DFT results

gas-phase dissociative ionization e⁻ + IrCp(SMe2) → IrCp⁺ + Me2S + 2 e⁻ by PBE0-D3(BJ)//ωB97X-D3(BJ) (remark: not checked against measurements; a ground state's spin is unsure) => thermodynamic threshold energy at 0 K 8.64 eV
the gas-phase dissociative electron attachment e⁻ + RhCp(OH2) → Rh(OH2) + Cp⁻ by ωB97M-V//ωB97X-D3(BJ) (remark: not checked against measurements; a ground state's spin is unsure) => thermodynamic threshold energy at 0 K 1.50 eV
the gas-phase ion-pair formation e⁻ + Zr(OiPr)2 → Zr(OiPr)⁺ + OiPr⁻ + e⁻ by r2SCAN-D4//ωB97X-D3(BJ) (remark: not checked against measurements; a ground state's spin is unsure) => thermodynamic threshold energy at 0 K 8.89 eV
the gas-phase ion-pair formation e⁻ + CH2OH → HCHO⁺ + H⁻ + e⁻, parent molecule: hydroxymethyl radical by ωB97M-V//ωB97X-D3(BJ) (remark: not checked against measurements) => thermodynamic threshold energy at 0 K 11.23 eV
reaction GaBr3(thf)(g) + e⁻ → GaBr2(thf)⁻(g, loosely bound fragments) + Br(g), thf: tetrahydrofuran by B2GP-PLYP-D3(BJ)//ωB97X-D3(BJ) (remark: not checked against measurements) => thermodynamic threshold energy at 0 K 1.30 eV
gas-phase dissociative electron attachment e⁻ + SiF3(NHtBu) → SiF2(NHtBu)⁻ + F by PBE0-D3(BJ)//ωB97X-D3(BJ) (remark: not checked against measurements) => thermodynamic threshold energy at 0 K 5.17 eV
process IrHF(g) + e⁻ → IrF(g) + H⁺(g) + 2e⁻ by ωB97M-V//ωB97X-D3(BJ) (remark: not checked against measurements; includes a large, rough spin-orbit shift; a ground state's spin is unsure) => thermodynamic threshold energy at 0 K 16.30 eV
gas-phase dissociative electron attachment e⁻ + ZnEt2(OH2) → ZnEt(OH2)⁻ (as loosely held pieces) + C2H5 by B2GP-PLYP-D3(BJ)//ωB97X-D3(BJ) (remark: not checked against measurements) => thermodynamic threshold energy at 0 K 1.76 eV
gas-phase DEA channel SiCl2(OH)2 + e⁻ → SiCl2(OH)⁻ + OH by PBE0-D3(BJ)//ωB97X-D3(BJ) (remark: not checked against measurements) => thermodynamic threshold energy at 0 K 2.98 eV
gas-phase dissociative ionization e⁻ + AlMe(NEtMe) → AlMe + NEtMe⁺ (rearranged) + 2 e⁻ by PBE0-D3(BJ)//ωB97X-D3(BJ) (remark: not checked against measurements) => thermodynamic threshold energy at 0 K 7.65 eV
the gas-phase dissociative electron attachment e⁻ + OsCl4 → OsCl3 + Cl⁻ by CCSD(T)//ωB97X-D3(BJ) (remark: not checked against measurements; a ground state's spin is unsure) => thermodynamic threshold energy at 0 K -0.81 eV
gas-phase dissociative electron attachment e⁻ + InH2(SMe) → InH2⁻ + SMe by PBE0-D3(BJ)//ωB97X-D3(BJ) (remark: not checked against measurements) => thermodynamic threshold energy at 0 K 1.72 eV
gas-phase ion-pair formation e⁻ + GeMe(OH)2 → GeMe(OH)⁺ + OH⁻ + e⁻ by r2SCAN-D4//ωB97X-D3(BJ) (remark: not checked against measurements) => thermodynamic threshold energy at 0 K 9.53 eV
gas-phase dissociative electron attachment e⁻ + ZnEt(OSiH3) → ZnEt + SiH3O⁻ by PBE0-D3(BJ)//ωB97X-D3(BJ) (remark: not checked against measurements) => thermodynamic threshold energy at 0 K 1.37 eV
gas-phase dissociative electron attachment e⁻ + SnMe2(OMe)2 → SnMe(OMe)2⁻ + CH3 by ωB97M-V//ωB97X-D3(BJ) (remark: not checked against measurements) => thermodynamic threshold energy at 0 K 0.46 eV
the gas-phase dissociative electron attachment e⁻ + SnCl4(SMe2) → SnCl3(SMe2)⁻ (as loosely held pieces) + Cl by ωB97M-V//ωB97X-D3(BJ) (remark: not checked against measurements) => thermodynamic threshold energy at 0 K -0.39 eV
CClI2⁺ + F + 2e⁻ channel in electron ionization of gaseous CFClI2 by PBE0-D3(BJ)//ωB97X-D3(BJ) => thermodynamic threshold energy at 0 K 11.81 eV
gas-phase dissociative electron attachment e⁻ + MoCpCl(CO)2 → MoCpCl(CO)⁻ + CO by B2GP-PLYP-D3(BJ)//ωB97X-D3(BJ) (remark: not checked against measurements; a ground state's spin is unsure) => thermodynamic threshold energy at 0 K 0.05 eV
RuO3⁺ + O + 2e⁻ channel in electron ionization of gaseous RuO4 by B2GP-PLYP-D3(BJ)//ωB97X-D3(BJ) (remark: not checked against measurements; the double hybrid and the other functionals disagree; spin-contaminated) => thermodynamic threshold energy at 0 K 17.36 eV
reaction CoCl2(py)(g) + e⁻ → CoCl(py)(g) + Cl⁻(g), py: pyridine by PBE0-D3(BJ)//ωB97X-D3(BJ) (remark: not checked against measurements) => thermodynamic threshold energy at 0 K 0.31 eV
the gas-phase dissociative ionization e⁻ + Htfac → CF3C(OH)CHC(O)CH2⁺ (rearranged) + H + 2 e⁻, parent molecule: trifluoroacetylacetone (enol) by PBE0-D3(BJ)//ωB97X-D3(BJ) => thermodynamic threshold energy at 0 K 12.16 eV
gas-phase dissociative electron attachment e⁻ + nOctSH → CH2CH2CH2CH2CH2CH2SH⁻ (rearranged) + C2H5, parent molecule: 1-octanethiol by PBE0-D3(BJ)//ωB97X-D3(BJ) (remark: not checked against measurements) => thermodynamic threshold energy at 0 K 1.17 eV
the gas-phase dissociative ionization e⁻ + c-C4H3F5 → C4H3F4 (SMILES F[C]1CC(F)C1(F)F) + F⁺ + 2 e⁻, parent molecule: 1,1,2,2,3-pentafluorocyclobutane by PBE0-D3(BJ)//ωB97X-D3(BJ) => thermodynamic threshold energy at 0 K 22.33 eV
dissociative electron ionisation of isolated CoF(OH) (products: CoF, OH⁺, 2 e⁻) by CCSD(T)//ωB97X-D3(BJ) (remark: not checked against measurements; a ground state's spin is unsure) => thermodynamic threshold energy at 0 K 17.36 eV
F⁻ + Lu channel in DEA to gaseous LuF by PBE0-D3(BJ)//ωB97X-D3(BJ) (remark: not checked against measurements; includes a large, rough spin-orbit shift; an atom's spin-orbit lowering may be too small) => thermodynamic threshold energy at 0 K 3.94 eV
gas-phase dissociative ionization e⁻ + SiMe3(OtBu) → SiMe3⁺ + OtBu + 2 e⁻ by r2SCAN-D4//ωB97X-D3(BJ) (remark: not checked against measurements) => thermodynamic threshold energy at 0 K 11.02 eV
the gas-phase dissociative electron attachment e⁻ + Cu(NH2)(acac) → Cu(NH2)⁻ + acac, acac: acetylacetonato by ωB97M-V//ωB97X-D3(BJ) (remark: not checked against measurements) => thermodynamic threshold energy at 0 K 2.56 eV
the gas-phase ion-pair formation e⁻ + CrOF2 → CrF2⁺ + O⁻ + e⁻ by r2SCAN-D4//ωB97X-D3(BJ) (remark: not checked against measurements) => thermodynamic threshold energy at 0 K 13.55 eV
process HNO(g) + e⁻ → NH(g) + O⁺(g) + 2e⁻ by ωB97M-V//ωB97X-D3(BJ) (remark: not checked against measurements; unsure, as CCSD(T) disagrees) => thermodynamic threshold energy at 0 K 18.88 eV
gas-phase dissociative ionization e⁻ + Al(EtCp)Me2 → Al(EtCp)Me + CH3⁺ + 2 e⁻ by B2GP-PLYP-D3(BJ)//ωB97X-D3(BJ) (remark: not checked against measurements) => thermodynamic threshold energy at 0 K 13.00 eV
dissociative electron attachment to gas-phase SiCl(SH) forming SH⁻ and SiCl by ωB97M-V//ωB97X-D3(BJ) (remark: not checked against measurements) => thermodynamic threshold energy at 0 K 1.44 eV
gas-phase ion-pair formation e⁻ + AlMe(iPr) → Al(iPr)⁺ + CH3⁻ + e⁻ by B2GP-PLYP-D3(BJ)//ωB97X-D3(BJ) (remark: not checked against measurements) => thermodynamic threshold energy at 0 K 9.04 eV